Task: estimate the r2SCAN result for orthorhombic La3Cu6Ga5 (space group Immm).
Answer: Drude plasma frequency 3.30 eV, rms band velocity at the Fermi level 3.45 ×10⁵ m/s, λ × ρ0 18.9 ×10⁻¹⁶ Ω m², ωp,min 2.92 eV, largest principal value of ωp 3.68 eV and product of bulk resistivity and mean free path (ρ0λ) along the optimal axis 15.2 ×10⁻¹⁶ Ω m²

Task: estimate the r2SCAN+rVV10 result for monoclinic Sr2AgBi2 (space group C2/m).
Answer: ε2^inter(3 eV) 13 and ε2^inter(5 eV) 5.7

Task: estimate the r2SCAN+U result for monoclinic Rb3AgNi2F9 (space group C2/m).
Answer: energy above hull (E_hull) 8 meV per atom and theoretical density 4.98 g/cc

Q: What does r2SCAN give for tetragonal Ir2FeGa (space group I4/mmm)?
A: The Drude plasma frequency is 4.69 eV, the rms band velocity at the Fermi level is 5.19 ×10⁵ m/s, the λ × ρ0 is 16.6 ×10⁻¹⁶ Ω m², the ωp,min is 4.38 eV, the largest principal value of ωp is 5.26 eV and the product of bulk resistivity and mean free path (ρ0λ) along the optimal axis is 13.0 ×10⁻¹⁶ Ω m².